[r²SCAN] Mn4Co8Si2AsP (P4/mmm): formation energy = -0.39 eV per atom
[r²SCAN+rVV10] monoclinic Sr₆(O₂)₇ (C2/m): formation energy = -1.95 eV per atom
[r²SCAN] tetragonal Mg₃Mn₂N₄ (I4/mmm): formation energy = -0.59 eV per atom
[r²SCAN] cubic CoBe₄Ga (F4̄3m): formation energy = -0.19 eV per atom
[r²SCAN+U] orthorhombic W₂O₅ (Pmma): formation energy = -2.07 eV per atom [lab value: W2O5 (phase not stated): formation enthalpy -1402.6 kJ/mol (298 K)]
[r²SCAN] monoclinic Nb₅Ru₄B (Pm): formation energy = -0.38 eV per atom
[r²SCAN] Fe5OsAl2 (Immm): formation energy = -0.17 eV per atom
[r²SCAN] Zr6MnBi2 (P-62m): formation energy = -0.34 eV per atom
[GGA-PBEsol] trigonal Ta₃Fe₃BiSb₂ (P3m1): formation energy = -0.21 eV per atom
[r²SCAN] rhombohedral NiPd (R3̄m): formation energy = 0.03 eV per atom
[r²SCAN+rVV10] Fe4VSe5 (P21/m): formation energy = -0.47 eV per atom
[r²SCAN] hexagonal V₂Al₅C₅ (P6₃/mmc): formation energy = -0.17 eV per atom
[r²SCAN] Mg3Fe4Pd6ZnAl6 (P4/mmm): formation energy = -0.54 eV per atom
[r²SCAN] monoclinic Zr₃MoN₅ (C2/m): formation energy = -1.50 eV per atom
[HSE] cubic Mg₃VO₄ (Pm3̄m): formation energy = -2.71 eV per atom
[r²SCAN+rVV10] Hf3P4 (P4/mmm): formation energy = -1.20 eV per atom
[r²SCAN+U] Ni2Al2O5 (P-3): formation energy = -2.37 eV per atom
[r²SCAN+U] rhombohedral AgTiO₂ (R3̄m): formation energy = -2.19 eV per atom
[r²SCAN+rVV10] hexagonal SrSn₂ (P6₃/mmc): formation energy = -0.54 eV per atom
[r²SCAN] monoclinic LuZrO₃F (P2₁): formation energy = -3.90 eV per atom
[r²SCAN+rVV10] monoclinic Bi₂PdO₄ (P2₁/c): formation energy = -1.15 eV per atom
[r²SCANh] BaCo2O3 (Fdd2): formation energy = -1.78 eV per atom
[r²SCAN+rVV10] monoclinic Y₂NiSnSe₆ (C2): formation energy = -1.25 eV per atom
[r²SCAN+rVV10] monoclinic OsO₃ (P2₁/c): formation energy = -0.99 eV per atom